First-principles data

AlF₃ in the amorphous phase, reaction Al(CH3)* + F* + Al(CH3)3(g) → Al(CH3)2* + AlF(CH3)2(g) at a top Al atom (originally bonded to 5 F), 1.39 nm² cell by rev-vdW-DF2//r²SCAN+rVV10 (remark: not checked against measurements; a state may be metastable; one site of one small amorphous model) => reaction energy of ligand uptake 0.84 eV
pristine Cr₂O₃(01-12) surface, reaction Cr* + HCOOH(g) → Cr(HCOO)* + H* (on O) at a top Cr atom (originally bonded to 5 O), 1.32 nm² cell by r²SCAN+rVV10 (remark: not checked against measurements) => reaction energy of ligand uptake -2.68 eV
fluorinated monoclinic ZrO2(-111), with 18.0 F per nm², reaction Zr(NMe2)* + F* + HNMe2(g) → Zr(NMe2)2* + HF(g) at a top Zr atom (originally bonded to already come out onto the surface, 6.4 Å from its site, and has 6 F), in a rebuilt form of the surface, 1.33 nm² cell by ωB97M-V//r²SCAN+rVV10 (remark: not checked against measurements; includes a rearrangement of the surface; the surface has many rebuilt forms, and lower ones may exist; the surface is metastable, as it has a lower form) => reaction energy of ligand uptake 0.96 eV
adsorbate-free amorphous HfO₂, reaction Hf(hfac)3* + Hhfac(g) → Hf(hfac)4* + H* (on O) at a top Hf atom (originally bonded to 5 O), 1.19 nm² cell by rev-vdW-DF2//r²SCAN+rVV10 (remark: not checked against measurements; a state may be metastable; crowded by its periodic images; one patch of a glass that a learned potential made) => reaction energy of ligand uptake -0.66 eV
fluorinated (010)-oriented beta-phase Ga₂O₃, fluorine areal density 11.6×10¹⁴ cm⁻², reaction Ga(NMe2)2* + F* + Ga(NMe2)3(g) → Ga(NMe2)3* + GaF(NMe2)2(g) at a top Ga atom (originally bonded to 3 F and 2 O), 1.37 nm² cell by HSE06-D3(BJ)//r²SCAN+rVV10 (remark: not checked against measurements; a state may be metastable; the surface is metastable, as it has a lower form) => reaction energy of ligand uptake -0.14 eV
fluorinated rutile SnO₂(110) surface with F coverage of 9.3 nm⁻², reaction Sn(hfac)3* + F* + Hhfac(g) → Sn(hfac)4* + HF(g) at a top Sn atom (originally bonded to 5 O and 1 F), 1.29 nm² cell by RPBE//r²SCAN+rVV10 (remark: not checked against measurements; a state may be metastable; crowded by its periodic images; sensitive to the slab's thickness; the last uptake includes an O atom's return to its site) => reaction energy of ligand uptake 2.51 eV
ZrF₄ in the amorphous phase, reaction Zr(acac)* + F* + Hacac(g) → Zr(acac)2* + HF(g) at a top Zr atom (originally bonded to 6 F), 1.39 nm² cell by rev-vdW-DF2//r²SCAN+rVV10 (remark: not checked against measurements; a state may be metastable; crowded by its periodic images; one site of one small amorphous model) => reaction energy of ligand uptake -0.30 eV
fivefold-coordinated site on GaF₃(01-12), reaction Ga(py)* + pyridine(g) → Ga(py)2* (py = pyridine) at a top Ga atom (originally bonded to 5 F), 2.01 nm² cell by rev-vdW-DF2//r²SCAN+rVV10 (remark: not checked against measurements; a state may be metastable) => reaction energy of ligand uptake 0.11 eV